Calculated properties

r²SCAN+rVV10 gives a C atom (in C6H14O2Ti; bonded to H, O and 2 C; one of 2 alike) of the adsorbed product of the step O-H* + O-Ti(OiPr)3* → (O)2Ti(OiPr)2* + iPrOH (earlier: Ti(OiPr)4 binds at O-H and loses OiPr as iPrOH) on amorphous InGaZnO4 surface at a coverage of 6.9 OH per nm² (coverage 0.86 per nm²) (remark: one small patch, and a learned potential made the glass; the surface is metastable, as it has a lower form; the product may have lower forms) an internuclear distance of the carbon-hydrogen bond of 1.10 angstrom, an internuclear distance of the carbon-oxygen bond of 1.42 angstrom, a bonded C–C distance of 1.52 angstrom and a vertical offset Δz from the highest non-H atom of the pre-adsorption surface of 3.1 angstrom.
r²SCAN+rVV10 predicts that a C atom (in CH3Cl2Si; bonded to 3 H and Si) of reacted SiMeCl3 (split into CH3Cl2Si (on Hf and O) and Cl (on Hf)) on hydroxylated monoclinic HfO2(-111), with 2.3 terminal OH and 2.3 bridging OH per nm² (coverage 0.76 per nm²) (remark: other products may be lower) has an internuclear distance of the carbon-hydrogen bond of 1.09 angstrom, an internuclear distance of the carbon-silicon bond of 1.83 angstrom and a vertical offset Δz from the highest non-H atom of the pre-adsorption surface of 2.8 angstrom.
r²SCAN+rVV10 gives a C atom (bonded to 3 H and In; C-In 2.11 Å) of intact adsorbed InMe3 on F-covered AlN(0001) (3 F per 4 topmost Al) (coverage 1.00 per nm²) (remark: the slab has an unscreened polarization field; partly dissociated, with a bond stretched by over 18%; at best metastable, as a reacted form is lower; a bond of the surface opens) an internuclear distance of the carbon-hydrogen bond of 1.09 angstrom and a vertical offset Δz from the highest non-H atom of the pre-adsorption surface of 3.2 angstrom.
r²SCAN+rVV10 predicts that a C atom (bonded to 2 H, O and C; one of 4 alike) of intact adsorbed Si(OEt)4 on pristine aluminum (111) substrate (coverage 0.91 per nm²) has an internuclear distance of the carbon-hydrogen bond of 1.10 angstrom, an internuclear distance of the carbon-oxygen bond of 1.44 angstrom, a bonded C–C distance of 1.51 angstrom and a vertical offset Δz from the highest non-H atom of the pre-adsorption surface of 3.9 angstrom.